Calculated properties

formula, symmetry, functional, result, observed
L21 Mn₂VSi, -, r2SCAN, crystallographic density Dx 7.03 g/cm^3; ΔE vs. competing phases -39 meV/atom; cohesive energy 4.35 eV/atom; DOS at the Fermi level 0.44 per eV per atom, -
α-Sr2VO4, I4/mmm, r2SCAN+U, crystallographic density Dx 5.16 g/cm^3; ΔE vs. competing phases -20 meV/atom, -
Na₂SrC, "Fm-3m, #225", r2SCAN+rVV10, crystallographic density Dx 3.24 g/cm^3; cohesive energy 1.97 eV/atom, -
NaO3, Imm2, PBE, crystallographic density Dx 2.07 g/cm^3; ΔE vs. competing phases 6 meV/atom; cohesive energy 3.20 eV/atom, -
Ba₂Pd₄GaSn, "P2₁/m, #11", r2SCAN+rVV10, crystallographic density Dx 7.59 g/cm^3; ΔE vs. competing phases 24 meV/atom; cohesive energy 4.33 eV/atom; DOS at the Fermi level 0.29 per eV per atom, -
alpha-USi₂, -, r2SCAN, crystallographic density Dx 8.71 g/cm^3; cohesive energy 5.35 eV/atom; DOS at the Fermi level 0.68 per eV per atom, "density 8.98 g/cm³ (body-centred tetragonal, theoretical density)"
ZrNb₅Sn₂, "P-4m2, #115", PBE, crystallographic density Dx 8.51 g/cm^3; ΔE vs. competing phases 62 meV/atom; cohesive energy 6.11 eV/atom; DOS at the Fermi level 1.58 per eV per atom, -
RbCuCl₃, "I4/mcm, #140", r2SCAN+rVV10, crystallographic density Dx 3.60 g/cm^3; ΔE vs. competing phases -26 meV/atom; cohesive energy 3.23 eV/atom, -